DFT results

[r2SCAN on r2SCAN+rVV10 geometries] phosphosilicate glass (PSG) with P:Si = 1:8 (Si32P4O74 model), reaction Si-O + H2S → Si-SH + H-O of one molecule with one Si-O bond, scission of a representative 1.62 Å bond, with 4 O around the attacked silicon and 2 Si subtending 148° at the leaving oxygen (remark: not checked against measurements; the glass is a bond-switching model): relative energy ΔE of the reactant complex (free gas + empty glass = 0) = 1.12 eV
[rev-vdW-DF2 on r2SCAN+rVV10 geometries] non-crystalline La2O3, reaction La-O + H2 → La-H + H-O of one molecule with one La-O bond, at one 2.39 Å bond selected for low transition-state and product energies, attacked La coordinated by 6 O, leaving O by 3 La, La–O–La angles of 105° and 106° to the breaking bond (remark: not checked against measurements; a learned potential made the glass; the search is unsure in glasses with a metal): relative energy ΔE of the reactant complex (free gas + empty glass = 0) = 0.14 eV
[rev-vdW-DF2 on r2SCAN+rVV10 geometries] normal-density amorphous SiO2 generated by bond switching, reaction Si-O + HCl → Si-Cl + H-O of one molecule with one Si-O bond, scission of a representative 1.62 Å bond, with 4 O around the attacked silicon and 2 Si subtending 156° at the leaving oxygen (remark: not checked against measurements; the glass is a bond-switching model): relative energy ΔE of the reactant complex (free gas + empty glass = 0) = -0.38 eV
[rev-vdW-DF2 on r2SCAN+rVV10 geometries] non-crystalline Si4O5N2, reaction Si-O + HCl → Si-Cl + H-O of one molecule with one Si-O bond, scission of one 1.63 Å bond chosen for its low-lying transition state, with 3 O and 1 N around the attacked silicon and 2 Si subtending 131° at the leaving oxygen (remark: not checked against measurements; a learned potential made the glass): relative energy ΔE of the reactant complex (free gas + empty glass = 0) = -0.40 eV
[PBE0-D3(BJ) on r2SCAN+rVV10 geometries] hydrogenated a-Si containing 10 atomic percent hydrogen (represented by H12Si108), reaction Si-Si + H2S → Si-SH + H-Si of one molecule with one Si-Si bond, one bond picked for low E_TS, r = 2.35 Å, attacked Si coordination: 4 Si, leaving Si coordination: 4 Si at 99°/104°/119° to the bond (remark: not checked against measurements; a learned potential made the glass; some cells of the glass have a lower form): relative energy ΔE of the reactant complex (free gas + empty glass = 0) = -0.58 eV
[r2SCAN on r2SCAN+rVV10 geometries] amorphous SiC:H dielectric whose H atomic fraction is 42% (represented by Si40C44H60), reaction Si-CH3 + HBr → Si-Br + CH4 of one molecule with one Si-CH3 bond, single bond site chosen for a low-lying transition state (Si–C, 1.87 Å), Si attacked with 1 H and 3 C bonded, C leaving with 3 H and 1 Si bonded at 107°, 112° and 114° to the bond (remark: not checked against measurements; the glass is a bond-switching model): relative energy ΔE of the reactant complex (free gas + empty glass = 0) = 0.40 eV
[r2SCAN on r2SCAN+rVV10 geometries] amorphous ZrO2, reaction Zr-O + CH3OH → Zr-OCH3 + H-O of one molecule with one Zr-O bond, at one 2.18 Å bond picked for a low product, with the attacked Zr bonded to 6 O, and the leaving O to 4 Zr at angles of 100°, 103° and 106° to the bond (remark: not checked against measurements; a learned potential made the glass; other bonds change too; the search is unsure in glasses with a metal): relative energy ΔE of the reactant complex (free gas + empty glass = 0) = 0.85 eV
[rev-vdW-DF2 on r2SCAN+rVV10 geometries] amorphous SiOₓ with x = 1.5 (modelled as Si44O66), reaction Si-O + H2 → Si-H + H-O of one molecule with one Si-O bond, at one 1.66 Å bond picked for a low transition state, with the attacked Si bonded to 3 O and 1 Si, and the leaving O to 2 Si at an angle of 121° to the bond (remark: not checked against measurements; the glass is a bond-switching model): relative energy ΔE of the reactant complex (free gas + empty glass = 0) = -0.04 eV
[r2SCAN on r2SCAN+rVV10 geometries] non-crystalline As2Se3, reaction As-As + HCl → As-Cl + H-As of one molecule with one As-As bond, at one 2.53 Å bond picked for a low product, with the attacked As bonded to 2 Se and 1 As, and the leaving As to 1 Se and 2 As at angles of 85° and 95° to the bond (remark: not checked against measurements; a learned potential made the glass): relative energy ΔE of the reactant complex (free gas + empty glass = 0) = 0.31 eV
[PBE0-D3(BJ) on r2SCAN+rVV10 geometries] non-crystalline Ta3N5, reaction Ta-N + H2 → Ta-H + H-N of one molecule with one Ta-N bond, attack at the Ta of one TaN6 unit, 2.18 Å bond taken as typical, leaving N shared by 3 Ta at 92° and 95° to this bond (remark: not checked against measurements; a learned potential made the glass; the search is unsure in glasses with a metal): relative energy ΔE of the reactant complex (free gas + empty glass = 0) = 1.21 eV
[PBE0-D3(BJ) on r2SCAN+rVV10 geometries] non-crystalline Zr2Al2O7, reaction Zr-O + H2 → Zr-H + H-O of one molecule with one Zr-O bond, for one 2.21 Å Zr–O linkage taken as typical, its attacked Zr having 7 bonds to O and its outgoing O having 2 to Al and 1 to Zr, at 97° and 139° to the linkage (remark: not checked against measurements; a learned potential made the glass; the search is unsure in glasses with a metal): relative energy ΔE of the reactant complex (free gas + empty glass = 0) = 0.94 eV
[PBE0-D3(BJ) on r2SCAN+rVV10 geometries] fluorine-doped silicate glass (SiOF) with 7 at% F (Si36F8O68 supercell), reaction Si-F + H2S → Si-SH + HF of one molecule with one Si-F bond, for one reaction site picked to give a low-energy transition state, where F bonded to 1 Si is displaced from Si bonded to 1 F and 3 O, breaking a 1.58 Å bond (remark: not checked against measurements; the glass is a bond-switching model): relative energy ΔE of the reactant complex (free gas + empty glass = 0) = -0.51 eV
[r2SCAN+rVV10] non-crystalline GeS2, reaction S-S + HBr → S-Br + H-S of one molecule with one S-S bond, at one typical 2.06 Å bond, attacked S bonded to 1 S and 1 Ge, leaving S bonded to 1 S and 1 Ge at 102° to the bond (remark: not checked against measurements; a learned potential made the glass): relative energy ΔE of the reactant complex (free gas + empty glass = 0) = -0.50 eV
[r2SCAN+rVV10] non-crystalline SiOₓ of composition x = 1.75 (Si40O70 cell), reaction Si-O + H2 → Si-H + H-O of one molecule with one Si-O bond, scission of a representative 1.62 Å bond, with 4 O around the attacked silicon and 2 Si subtending 125° at the leaving oxygen (remark: not checked against measurements; the glass is a bond-switching model): relative energy ΔE of the reactant complex (free gas + empty glass = 0) = 0.41 eV
[rev-vdW-DF2 on r2SCAN+rVV10 geometries] amorphous In2O3, reaction In-O + NH3 → In-NH2 + H-O of one molecule with one In-O bond, at one 2.24 Å bond picked as typical, with the attacked In bonded to 6 O, and the leaving O to 4 In at angles of 99°, 100° and 103° to the bond (remark: not checked against measurements; a learned potential made the glass; other bonds change too; the search is unsure in glasses with a metal; includes a lasting rearrangement of the glass): relative energy ΔE of the reactant complex (free gas + empty glass = 0) = 2.01 eV
[r2SCAN on r2SCAN+rVV10 geometries] H-free amorphous silicon oxycarbide with 9 at.% C (Si42C10O64 model), reaction Si-C + CH3OH → Si-OCH3 + H-C of one molecule with one Si-C bond, cleavage of one 2.05 Å bond chosen for a low-lying transition state, between an attacked Si bonded to 2 O and 2 C and a leaving C bonded to 4 Si at 100°, 101° and 113° to the cleaved bond (remark: not checked against measurements; the glass is a bond-switching model): relative energy ΔE of the reactant complex (free gas + empty glass = 0) = -0.21 eV
[r2SCAN+rVV10] non-crystalline MgSiO3, reaction Mg-O + H2 → Mg-H + H-O of one molecule with one Mg-O bond, for one 1.99 Å Mg–O linkage taken as typical, its attacked Mg having 5 bonds to O and its outgoing O having 1 to Si and 2 to Mg, at 121° and 145° to the linkage (remark: not checked against measurements; a learned potential made the glass; the search is unsure in glasses with a metal): relative energy ΔE of the reactant complex (free gas + empty glass = 0) = 0.21 eV
[r2SCAN+rVV10] amorphous Al3O3N, reaction Al-O + NH3 → Al-NH2 + H-O of one molecule with one Al-O bond, at one 1.86 Å bond picked as typical, with the attacked Al bonded to 5 O and 1 N, and the leaving O to 3 Al at angles of 129° and 140° to the bond (remark: not checked against measurements; a learned potential made the glass; other bonds change too; the search is unsure in glasses with a metal; includes a lasting rearrangement of the glass): relative energy ΔE of the reactant complex (free gas + empty glass = 0) = 2.18 eV
[PBE0-D3(BJ) on r2SCAN+rVV10 geometries] amorphous SiBCN with 8 at.% H (Si28B24N54C8H10 model), reaction B-N + HBr → B-Br + H-N of one molecule with one B-N bond, one typical site, d(B–N) = 1.44 Å, attacked B bound to 2 N + 1 C, leaving N to 2 B + 1 Si, ∠(attacked–leaving–neighbor) = 98°, 129° (remark: not checked against measurements; the glass is a bond-switching model; this glass's gap and easiest reactions may be those of defects): relative energy ΔE of the reactant complex (free gas + empty glass = 0) = 1.80 eV
[r2SCAN on r2SCAN+rVV10 geometries] non-crystalline GeSe2, reaction Se-Se + HCl → Se-Cl + H-Se of one molecule with one Se-Se bond, at one 2.4 Å bond picked for a low transition state, with the attacked Se bonded to 1 Ge and 1 Se, and the leaving Se to 1 Ge and 1 Se at an angle of 94° to the bond (remark: not checked against measurements; a learned potential made the glass): relative energy ΔE of the reactant complex (free gas + empty glass = 0) = 0.41 eV
[rev-vdW-DF2 on r2SCAN+rVV10 geometries] OSG (SiCOH) with a Si-CH2-Si to Si-O-Si ratio of 1:3 (Si32C16O48H32 cell), reaction Si-C + HBr → Si-Br + H-C of one molecule with one Si-C bond, at a typical Si–C linkage of 1.85 Å, target Si bonded to 2 O and 2 C, leaving C to 2 H and 2 Si, with Si–C–X angles of 109°, 109° and 110° (remark: not checked against measurements; the glass is a bond-switching model): relative energy ΔE of the reactant complex (free gas + empty glass = 0) = 0.27 eV
[PBE0-D3(BJ) on r2SCAN+rVV10 geometries] amorphous Si36O75H6 cell representing SiO2 with one OH per six silicon atoms, reaction Si-O + CH3OH → Si-OCH3 + H-O of one molecule with one Si-O bond, one site chosen for a low-lying TS, d(Si–O) = 1.63 Å, ∠Si–O–Si = 138°, 4 O on the attacked Si, 2 Si on the leaving O (remark: not checked against measurements; the glass is a bond-switching model): relative energy ΔE of the reactant complex (free gas + empty glass = 0) = -0.57 eV
[PBE0-D3(BJ) on r2SCAN+rVV10 geometries] non-crystalline La2Si2O7, reaction La-O + NH3 → La-NH2 + H-O of one molecule with one La-O bond, for one 2.43 Å La–O linkage taken as typical, its attacked La having 8 bonds to O and its outgoing O having 1 to Si and 2 to La, at 108° and 157° to the linkage (remark: not checked against measurements; a learned potential made the glass; other bonds change too; the search is unsure in glasses with a metal; includes a lasting rearrangement of the glass): relative energy ΔE of the reactant complex (free gas + empty glass = 0) = 0.93 eV
[r2SCAN+rVV10] non-crystalline InGaZnO4, reaction Ga-O + CH3OH → Ga-OCH3 + H-O of one molecule with one Ga-O bond, attack on Ga with 5 O ligands, at one bond of length 1.91 Å selected for a low TS, leaving O attached to 2 Ga and 1 In at 104° and 105° relative to the bond (remark: not checked against measurements; a learned potential made the glass; other bonds change too; the search is unsure in glasses with a metal): relative energy ΔE of the reactant complex (free gas + empty glass = 0) = 0.36 eV